HSE06 ΔSCF on r²SCAN+rVV10 geometries run on HfO₂(1̄11) (monoclinic, fluorinated, F coverage 18.3 nm⁻²), surface Hf atom (bonded to 3 O and 4 F, and to O of the adsorbate; 2.1 Å below the adsorbate-free surface's top heavy atom) beside intact adsorbed EtOH, coverage 0.76 per nm² (remark: its lab check passed, but had no case like this; the surface is metastable, as it has a lower form; a bond of the surface opens; less sure for a transition metal in a compound) finished: core-level Hf 4f7/2 binding-energy shift (relative to the substrate's own line) = 1.04 eV